Calculated properties

HSE06@PBE run on monoclinic AlGaYN₃ (space group P2₁), (100) facet, film 15.3 angstroms in thickness finished: conduction band minimum below the vacuum level = 1.6 eV
GGA-PBEsol run on NiTeSe (space group P3m1), (11-20) surface, 3.7 Å film finished: conduction band minimum below the vacuum level = 4.3 eV
GGA-PBE run on CsRbO6Cl2 (space group R3m), Te substituting for Cl (site 2 of 2), 1 in 6 finished: net μ_spin per cell = 1 μ_B, maximum atom-resolved spin moment = 0.144 μ_B
HSE06@PBE run on rhombohedral Ca₂NF (space group R3̄m), (112̄0) facet, film 5.3 angstroms in thickness finished: calculated E_g = 1.2 eV
GGA-PBEsol run on Hf2Zr3C2N3 (space group Immm) finished: ΔH_f = -1.6 eV per atom
GGA-PBEsol run on orthorhombic LiNa₂N₃O₆ (space group Imm2) finished: conduction-band effective mass = 4.32 m0
rVV10 run on rhombohedral ordered AlP₀.₇₅Sb₀.₂₅ (space group R3m), Zn substitutional on Al (site 4 of 4), substituted fraction x = 1/16 (remark: doubtful: it includes the strain energy of another functional's geometry) finished: substitution energy E_sub = 0.5 eV
PET-OMat-S+D3(BJ) (machine-learned potential) run on HfTiZr2O8 (space group P-1) (remark: doubtful: the cell and its end members may not have kept one structure) finished: HfZrO₄–TiZrO₄ mixing energy (P21/c endmembers as reference) = 8.051 meV per atom